Simulation summary

Formula, Case, Functional, Remark, O K-edge absorption threshold (taken at a cross-section of 0.25 Mb) [eV], O K-edge XAS centroid (528–548 eV) [eV], O K-edge NEXAFS peak position (1st of 2) [eV], O K-edge absorption peak energy (2nd of 2 peaks) [eV]
"a-InGaZnO₄ (low density, 5.53 g/cc)", "O atom (neighbours Ga at 1.84 Å (which has 4 O), In at 2.16 Å (6 O), Zn at 2.19 Å (5 O), In at 2.32 Å (6 O)), melt-quench model no. 2, without defects, 1 eV smearing, energy calibration from the experimental ZnO peak position", r2SCAN with half a core hole, such values missed their lab check; a learned potential made the glass, 531.94, 538.48, 534.7, 539.1